When the reaction O-H* + Hf(NO3)4 → O-Hf(NO3)3* + HNO3 at a full inhibitor layer of (dimethylamino)trimethylsilane (bound by SiMe3(NMe2) + H* → SiC3H9* + C2H7N; 2.5 per nm²) on amorphous HfO2 with 6.7 OH per nm² (1.19 nm² cell, gas at 10 Pa) is calculated with transition-state theory on HSE06-D3(BJ)//r2SCAN+rVV10 (remark: not checked against measurements; from a constrained structure, not a true saddle; one patch of a glass that a learned potential made; with estimated vibrations), the Arrhenius activation energy of the reaction from the adsorbed state at 250 °C is 1.21 eV, the log k (base 10, k in s⁻¹) for the surface reaction from the adsorbed state at 250 °C is -1.5 and the log10 of the reactive sticking probability at 250 °C is -13.7.
We ran rev-vdW-DF2//r2SCAN+rVV10 on the reaction MoO2Br* + H2 → MoHO2* + HBr on amorphous MoO3 with 4.1 OH per nm² (a model of molybdenum's native oxide), carrying the product of O-H* + MoO2Br2 → O-MoO2Br* + HBr (1.46 nm² cell) (remark: not checked against measurements; one patch of a glass that a learned potential made; the precursor's own reaction is doubtful) and found that its E_a from the adsorbed state is 1.31 eV, its saddle-point energy relative to the isolated reactants is 1.24 eV, its reaction energy to the adsorbed products, relative to the separated reactants is 1.01 eV, its reaction energy including product desorption, relative to the separated reactants is 1.30 eV, its E(separated products) − E(separated reactants), with the surface annealed is 1.16 eV and its ΔE_des (gaseous product) is 0.29 eV.